| Crystal | Space group | Case | Functional | Result |
|---|---|---|---|---|
| ZB InP | - | indium-site cadmium adjacent to hydrogen at an interstitial site (Cd_In–Hᵢ), charge 0, atom: P with 1 Cd at 2.48 Å and 3 In at 2.54 to 2.55 Å, 2.5 Å from the defect | r²SCAN | Bader charge of P (ground state) -0.82 e; change in the Bader charge of P (from the perfect crystal) 0.00 e |
| zinc-blende GaP | F-43m | Mo on Ga's site, charge -1 | r²SCAN | Bader charge of P (mean over 4 atoms 2.3 Å from the defect's centre) -0.78 e; Bader charge of Ga (mean over 9 atoms 3.8 Å from the defect's centre) 0.77 e; Bader charge of Ga (mean over 2 atoms 3.9 Å from the defect's centre) 0.77 e |